crystal  space group  method  orientationally averaged electronic relative permittivity εr,∞  orientationally averaged refractive index in the long-wavelength limit
Ac2BrNO  No. 156  r²SCAN+D3(BJ)-ATM  4.668  2.160